- gas-phase reaction ZrMe4 + HF → ZrMe3F + CH4: ωB97M(2)//PBE0-D3(BJ) (remark: not checked against measurements) heat of reaction at 298 K (ΔH, negative if exothermic) -241.7 kJ mol⁻¹
- the gas-phase dissociation AsCl2(NEt2) → AsCl2 + NEt2: PBE0-D3(BJ)//ωB97X-D3(BJ) (remark: not checked against measurements) bond dissociation energy D_0 2.43 eV
- the aqueous equilibrium [Ni(HO2)2(H2O)4] + HO2⁻ ⇌ [Ni(HO2)3(H2O)3]⁻ + H2O, ligand, in any protonation state: peroxide: r2SCAN-D4/SMD//B3LYP-D4 with no outer waters (remark: the same calculation in ωB97M-V/SMD missed its lab check; the method's mean absolute error on like measurements is 8.8 log units) log K for binding at 25 °C 10.9
- methylated a-SiO$_{2}$ slab modeling SiOCH, bearing 2.8 Si-CH$_{3}$ groups and 1.4 OH groups per nm², reaction O-H* + AlCl3 → O-AlCl2* + HCl, 1.45 nm² surface unit cell, gas-phase pressure of 10 Pa: transition-state theory on HSE06-D3(BJ)//r2SCAN+rVV10 (remark: r2SCAN+rVV10 missed its lab check on sticking probabilities; a lower path may exist; one patch of a glass that a learned potential made; the slab may have a lower form) Arrhenius E$_{a}$ of the reaction from the adsorbed state at 250 °C 0.70 eV, log10 k$_{fwd}$ (k$_{fwd}$ in s⁻¹, adsorbed reactant) at 250 °C 6.1, log10(k_−1/s⁻¹) for the reverse step at 250 °C 11.5, log10 γ (γ = reaction probability per collision) at 250 °C 0.0
- NMe3 adsorbed on bare Rh(111), coverage 1.01 per nm², intact: r2SCAN+rVV10 (remark: this method missed its lab check) ΔE$_{ads}$ (negative means binding) -1.59 eV
- the C2/m CuAl(010) / 4 atomic planes of hcp Ru(0001) / C2/m CuAl(010) junction, listed from the bottom up, matched at 1:11:1 surface cells, strained by up to 3.5%, each crystal's close-packed rows turned from the last one's by 5° then 5°: r2SCAN (remark: an idealized interface) interlayer spacing (between the lower CuAl and the Ru) 2.14 Å, minimum Al-Ru distance between the bottom CuAl layer and the Ru layer 2.50 Å, minimum Cu-Ru distance between the bottom CuAl layer and the Ru layer 2.62 Å
- gaseous CrF⁻, quintet, anion of: chromium monofluoride: B2GP-PLYP-D3(BJ)//ωB97X-D3(BJ) quintet → septet electronic energy change ΔE$_{el}$ 0.23 eV
- HfO2/SiO2 on Si(001) (model 2), Si atom (bonded to 1 O at 1.72 Å and 2 Si at 2.40 Å; 0.0 Å from the defect's centre; 0.2 Å into the Si from the Si/SiO2 interface at the channel's upper face) at a Si dangling bond (backed by two Si and one O) (charge -1; 0.2 Å into the Si from the Si/SiO2 interface at the channel's upper face) in a stack: PBEsol ΔSCF on HSE06 geometries (remark: atoms' shifts narrowly missed their lab check; one small model of the interface; the frozen core made Si's shifts 12% too large in test molecules) ΔBE(Si 2p) vs. the interior mean of defect-free Si -0.41 eV, Si 2p binding energy shift due to initial-state effects, relative to the line averaged over the silicon interior before the defect is introduced -0.69 eV, Si 2p final-state shift, referenced to the mean peak position in the interior of the pristine Si 0.28 eV
- formation of PtCl(CO)2 and SiCl4 from PtCl2(CO)2 and SiCl3 via gas-phase abstraction: CCSD(T)//ωB97X-D3(BJ) (remark: the same calculation in ωB97M-V missed its lab check on transition metals' reaction enthalpies; strong spin-orbit coupling is left out) heat of reaction ΔH at 298 K -130.3 kJ mol⁻¹
- Ti-doped rocksalt ZnO with Ti on 2.08% of cation sites and charge-compensating cation vacancies on 2.08%, fully relaxed, single Zn$_{46}$TiO$_{48}$ SQS: LDA (remark: the same calculation in r2SCAN+rVV10 missed its lab check) energy relative to the wurtzite-type (B4) structure 174.5 meV per formula unit
- Hf$_{0.5}$Zr$_{0.5}$O$_{2}$:La (6.25 cat%) in the monoclinic P21/c phase with compensating V_O on 1.56% of sites, +1% biaxial strain relative to the polar phase's (001) plane, lowest-energy orientation for this phase, one Hf$_{15}$Zr$_{15}$La$_{2}$O$_{63}$ SQS cell: HSE06 on r2SCAN+rVV10 geometries (remark: not checked against measurements) computed VBM–CBM gap (counting any defect levels) 5.0 eV
- CHCH$_{2}$CH$_{2}$C* dissociation to CCH$_{2}$CH$_{2}$C* + H* at the (0001) surface of ruthenium: harmonic transition-state theory on rev-vdW-DF2 (remark: this method missed its lab check on barriers) 200 °C forward rate constant, log10(k/s⁻¹) 12.6, 300 °C forward rate constant, log10(k/s⁻¹) 12.7, 400 °C forward rate constant, log10(k/s⁻¹) 12.8, lg(k$_{rev}$/s⁻¹) at 300 °C, site-normalised, unit coverages 8.2